Calculations on a (10-10)-oriented surface of Ti3Ni3GeSi2 (#189) (10.5-Å-thick slab) with DFT (LDA) (remark: doubtful: it includes the strain energy of another functional's geometry) yield a specific surface energy of 3.01 J/m^2. Calculations on a (010)-oriented surface of LaMoO4 (#15) (17.2-Å-thick slab) with DFT (r2SCAN) yield a specific surface energy of 0.84 J/m^2. With WC, we obtain for the (111) surface of L12 AgCu3 (Pm-3m) (4.3 Å film) (remark: doubtful: it includes the strain energy of another functional's geometry) a specific surface energy of 1.36 J/m^2. With DFT (r2SCAN), we obtain for the (001) surface of K2OsBr6 (C2/m) (5.9 Å film) a specific surface energy of 0.08 J/m^2. Calculations on a (110)-oriented surface of ZrNi5Al4 (#123) (8.2-Å-thick slab) with DFT-PBEsol yield a specific surface energy of 1.77 J/m^2. With SevenNet-l3i5 (machine-learned potential), we obtain for a (11-20)-oriented surface of ordered Sr0.25Ca0.75Cu (#156) (8.3-Å-thick slab) a specific surface energy of 0.45 J/m^2. With r2SCAN+D4, we obtain for a (100)-oriented surface of CaBe2N2 (#140) (8.3-Å-thick slab) a specific surface energy of 2.68 J/m^2. Calculations on a (110)-oriented surface of VPd2Au2 (#139) (3.9-Å-thick slab) with PET-OMat-S (machine-learned potential) yield a specific surface energy of 1.50 J/m^2. With DFT (r2SCAN), we obtain for a (010)-oriented surface of La6Co2N (#12) (7.7-Å-thick slab) (remark: doubtful: it includes the strain energy of another functional's geometry) a specific surface energy of 0.59 J/m^2. With HSE12, we obtain for a (110)-oriented surface of Nb4VIr5 (#123) (6.0-Å-thick slab) (remark: doubtful: it includes the strain energy of another functional's geometry) a specific surface energy of 3.15 J/m^2. Calculations on a (100)-oriented surface of Ag2Cu3 (#123) (6.9-Å-thick slab) with DFT (LDA) (remark: doubtful: it includes the strain energy of another functional's geometry) yield a specific surface energy of 1.65 J/m^2. Calculations on a (10-10)-oriented surface of tungsten tetraboride (WB4) (#194) (5.1-Å-thick slab) with hybrid DFT (HSE06) (remark: doubtful: it includes the strain energy of another functional's geometry) yield a specific surface energy of 3.01 J/m^2. Calculations on a (11-20)-oriented surface of RhAl3 (#194) (4.3-Å-thick slab) with MS0 (remark: doubtful: it includes the strain energy of another functional's geometry) yield a specific surface energy of 1.49 J/m^2. With rMS-RPBEl, we obtain for a (11-20)-oriented surface of ordered AlP0.4Sb0.6 (#160) (4.2-Å-thick slab) (remark: doubtful: it includes the strain energy of another functional's geometry) a specific surface energy of 0.43 J/m^2. With DFT (r2SCAN), we obtain for a (100)-oriented surface of KAgSe (#129) (17.8-Å-thick slab) a specific surface energy of 0.39 J/m^2. Calculations on a (010)-oriented surface of Na4TlI5 (#71) (9.9-Å-thick slab) with DFT (r2SCAN) yield a specific surface energy of 0.10 J/m^2. Calculations on a (100)-oriented surface of Y2IrNi (#11) (10.4-Å-thick slab) with HSE12+SOC (remark: doubtful: it includes the strain energy of another functional's geometry) yield a specific surface energy of 0.96 J/m^2. Calculations on the (110) surface of Hf3Si (I-4) (7.6 Å film) with r2SCAN+D3(BJ)-ATM yield a specific surface energy of 2.23 J/m^2. Calculations on the (010) surface of BaSr4O5 (C2/m) (3.7 Å film) with DFT (LDA) (remark: doubtful: it includes the strain energy of another functional's geometry) yield a specific surface energy of 1.09 J/m^2. Calculations on a (100)-oriented surface of Ti2Co2Al (#127) (10.1-Å-thick slab) with DFT (r2SCAN) yield a specific surface energy of 2.33 J/m^2. Calculations on the (010) surface of FePdSb4 (P21/c) (12.7 Å film) with DFT-PBEsol yield a specific surface energy of 0.62 J/m^2. With HISS, we obtain for a (0001)-oriented surface of PtNi2Sn4 (#166) (8.9-Å-thick slab) (remark: doubtful: it includes the strain energy of another functional's geometry) a specific surface energy of 1.09 J/m^2. With hybrid DFT (HSE06), we obtain for a (11-20)-oriented surface of SrAlSiH (#156) (4.2-Å-thick slab) a specific surface energy of 0.93 J/m^2. Calculations on a (001)-oriented surface of Zn2WO4 (#15) (6.5-Å-thick slab) with DFT (r2SCAN) (remark: doubtful: the cells may differ in a second way, such as a distortion that only some of them made, so their differences needn't come from the stated change) yield a specific surface energy of 0.86 J/m^2.